Computed values

trigonal ordered NbTe0.5Se1.5 (#156) was studied in rVV10 (remark: without LO-TO splitting), where its highest phonon wavenumber at q = 0 (without LO–TO splitting) equals 273 cm-1.
monoclinic GeSi4C (#8) was studied in PET-OMAD-S (machine-learned potential), where its volume per atom equals 16.6 Å³ per atom.
Within DD-PBE0, tetragonal CaC2 (calcium carbide) (#136) is found to have a computed bandgap of 4.04 eV.
Within HSE06, cubic KAgRbIrH6 (#216) is found to have a computed E_g (direct) of 3.903 eV.
rhombohedral BaZrP2 (barium zirconium phosphide) (#166) was studied in PET-OMAD-S (machine-learned potential), where its VRH shear modulus G equals 42.17 GPa, its E_VRH equals 106.5 GPa, its elastic stiffness c11 equals 121.0 GPa, its elastic stiffness c12 equals 38.49 GPa, its elastic stiffness c13 equals 54.86 GPa and its elastic stiffness c33 equals 138.2 GPa.
cubic Mg-Au-Pt-Al compound MgAuPtAl (#216) was studied in HSEsol, where its computed bandgap equals 0.00 eV.
Ag4Ti2S2Te3Se (P1) was studied in r2SCAN, where its polycrystalline transverse sound velocity equals 1.319 km s⁻¹ and its Debye characteristic temperature from elastic data equals 147.8 K.
VRh2Ga (P4/mmm) was studied in optB88-vdW (remark: doubtful: it includes the strain energy of another functional's geometry), where its ΔH_f equals -0.48 eV/atom.